DFT results

HSE06 run on rhombohedral ZnCdMgS3 in R3m, uniaxial strain ε = -1% along [11-20] finished: calculated E_g (direct) = 2.857 eV
HSE06 run on tetragonal Ga3B2Bi5 in I-4m2 finished: atomic volume = 27 Å³ per atom
r²SCAN run on monoclinic CuRhTe4 in P2/m, uniaxial strain ε = +0.8% along [100] finished: largest Cu–ligand distance in the first coordination shell = 3.112 angstrom, ⟨ε_⊥⟩ = -0.095 %
r²SCAN run on monoclinic Cd2PbTe3 in Cc finished: E_f = -0.5 eV/atom
rVV10 run on Zn2F3I in Cm finished: atomic volume = 22 Å³ per atom
HSE06+D3 run on triclinic SeTe2 in P1 finished: lowest zone-center optical phonon frequency (negative if imaginary) = 43.44 cm-1
r²SCAN run on Sr2CN2BrI in Cm finished: E_f = -1.6 eV/atom
r2SCAN+D3(BJ) run on trigonal Mo2HfO8 in P-3m1 finished: conduction-band effective mass = 0.91 m_0
PBEsol run on Zn3S2Te in I-4m2 (remark: doubtful) finished: harmonic mean of the directional hole effective masses = 0.269 m_0
r²SCAN run on L12 Zn3Nb in Pm-3m finished: room-temperature resistivity = 12 micro-ohm cm
r²SCAN run on tetragonal Sc2AgAsSe2 in I-4m2, +3% uniaxial deformation along [100], cell otherwise fixed finished: low-frequency dielectric constant = 10
HSE06 run on LiCd2GaTe4 in I-42m, at 6 GPa finished: atomic volume = 29 Å³ per atom
LDA run on tetragonal InZn2LaMg in I-4m2 finished: E_f = -0.4 eV/atom
HSE06 run on Al5AsSb4 in I-4, at 1.5 GPa finished: calculated bandgap energy = 1.8 eV
r²SCAN run on cubic Al4NiCo3 in Im-3m finished: E_f = -0.6 eV/atom
r²SCAN run on rhombohedral Ti3S in R-3c finished: E_f = -0.7 eV/atom